Calculated properties

When BaAgVTe3(001) surface in P21/m, no. 11 (slab thickness = 9.5 Å) is calculated with MS1, the total magnetic moment per atom is 0.33 Bohr magnetons per atom.
We ran r²SCAN on Ru substituting for In in In2S3 in R-3c (1 in 12) and found that its length of lattice vector a is 6.562 Å, its unit cell dimension c is 17.52 Å, its mean dopant-site bond length (CN = 6) is 2.420 Å and its change in average atomic volume is -2.436 %.
When PtAu5Cu6(001) surface in Immm, no. 71 (slab thickness = 5.9 Å) is calculated with PBEsol, the surface energy σ is 1.49 J/m^2.
When Rb2OsO4 in I-42m, no. 121 is calculated with PBEsol, the theoretical minimum direct band gap is 1.539 eV.